Simulation summary

| Formula | Space group | System | Functional | Remark | γ_surf [J/m^2] |
|---|---|---|---|---|---|
| NaCuTe2 | P21/c | (001) facet | r²SCAN | - | 0.15 |
| CuCdAlTe3 | Cc | (22-1) facet | r²SCAN | - | 0.40 |
| Hf2Zr3N4 | P-3m1 | (10-13) surface | r²SCAN | - | 1.63 |
| Cd3Zn12MnSe16 | I-43m | (321) facet | r²SCAN | - | 0.59 |
| NbMoB | Cmcm | (061) surface | PBEsol | - | 3.47 |
| Ca24ZrTi3O32 | Pm-3m | (111) surface | r²SCAN | - | 1.78 |
| CaAu2Si | Pnma | (211) facet | r²SCAN | perhaps lowered by a distortion | 0.78 |
| Cd4TeSe3 | P-43m | (210) facet | r2SCAN+rVV10 | - | 0.64 |
| Ti3IrN | Imma | (101) surface | r²SCAN | - | 2.45 |
| NaCuTiS3 | Pnma | (110) facet | r²SCAN | - | 0.46 |
| Dy4As3S | I4/mmm | (100) facet | r²SCAN | - | 0.73 |
| TeSeO4 | Ima2 | (11-1) facet | r²SCAN | - | 0.37 |